Calculated properties

Q: What does HSE give for V_O defect in amorphous In-Si oxide, In/Si = 5/1 (remark: a learned potential made the glass; probably too shallow; leaves out levels buried in the valence band; some of its traps are shallow in r2SCAN, and may ionise in a larger cell)?
A: The standard deviation over sites of the filled Kohn-Sham defect level (charge 0) is 0.48 eV.